Calculated properties

ScTaO₄ [Cmmm] by SevenNet-l3i5 (machine-learned potential) (remark: without LO-TO splitting) => highest optical phonon frequency at Γ 789 cm^-1
Co₂GeSi [P2₁], +3.6% shear deformation between [010] and [100] by PBE => average nearest-neighbor distance 2.331 Å, smallest first-neighbour distance of cobalt 2.296 Å, longest Co bond length in the first coordination shell 2.865 Å
TiMoAlC [P3̄m1], (0001)-plane biaxial strain: +3% by PBE+rVV10L => computed bandgap energy 0.0 eV
Pt₆TiSi₂ [P6̄], (0001)-plane biaxial strain: -2% by PBEsol => density of electronic states g(E) within roughly 0.2 eV on either side of the Fermi level 0.217 states/eV per atom, ΔE vs. the undeformed cell 6.304 meV per atom, mean biaxial stress (tension positive) -3.668 GPa
SnSSe [P2/m], +2% axial strain in the [001] direction by PBE+D3 => frequency of the lowest Γ-point optical mode (negative values denote imaginary frequencies) 64.43 cm^-1
VO₂ [P4₂nm] by rSCAN (remark: not the ground state) => density of electronic states g(E) within roughly 0.4 eV on either side of the Fermi level 0.548 states/eV per atom, max. atomic spin moment ms 0.987 μ_B
In₄SSeTe₄ [C2/m] by r2SCAN => density of electronic states g(E) within roughly 0.2 eV on either side of the Fermi level 0.247 states/eV per atom
CdSb [P6₃/mmc] by r2SCAN (remark: doubtful: it includes the strain energy of another functional's geometry) => heat of formation 0.1 eV/atom [expt.: CdSb (Pbca): formation enthalpy = -14.4 kJ/mol (298 K)]